Calculated properties

Crystal, Space group, Functional, Remark, Result
triclinic GaPO₃Se, P1, DFT (r2SCAN), signs depend on the cell's orientation, piezoelectric coefficient e21 0.21 C/m2; piezoelectric coefficient e22 0.00 C/m2; piezoelectric coefficient e23 -0.09 C/m2; piezoelectric coefficient e24 0.10 C/m2; piezoelectric coefficient e25 0.07 C/m2; piezoelectric coefficient e26 -0.22 C/m2
orthorhombic AlAgTeSe, I2₁2₁2₁, r2SCAN+rVV10 and r2SCAN, signs depend on the cell's orientation, piezoelectric coefficient e14 0.25 C/m2; piezoelectric coefficient e25 0.24 C/m2; piezoelectric coefficient e36 0.06 C/m2
rhombohedral MgSe (magnesium selenide), R3m, r2SCAN+rVV10 and r2SCAN, signs depend on the cell's orientation, piezoelectric coefficient e15 -0.15 C/m2; piezoelectric coefficient e22 0.07 C/m2; piezoelectric coefficient e31 -0.18 C/m2; piezoelectric coefficient e33 0.40 C/m2
triclinic Al₂CaSi₆O₁₆, P1, DFT (r2SCAN), signs depend on the cell's orientation, piezoelectric coefficient e21 -0.18 C/m2; piezoelectric coefficient e22 -0.38 C/m2; piezoelectric coefficient e23 -0.25 C/m2; piezoelectric coefficient e24 0.01 C/m2; piezoelectric coefficient e25 -0.01 C/m2; piezoelectric coefficient e26 -0.05 C/m2